First-principles data

crystal & symmetry & functional & result \\
\hline
rhombohedral Ba2PtSi & R3m & r2SCAN+rVV10 & ε1 at 633 nm -5.9; imaginary part of the dielectric function at 633 nm 8.9 \\
monoclinic Ag3Cd2RuO6 & C2/m & DFT (r2SCAN) & average spin moment per Ru atom including induced moments 2.89 μB \\
triclinic MgGa8Al2 & P-1 & DFT (r2SCAN) & closest Ga–Ga contact distance 2.76 Å; nearest-neighbour Ga–Al distance 2.78 Å; nearest-neighbour Mg–Ga distance 2.87 Å \\
rhombohedral AcMgGeI & R-3m & r2SCAN+rVV10 shifted to the HSE06 gap & n(E ⊥ c) at 589 nm 3.98; RI at 589 nm (along c) 4.09 \\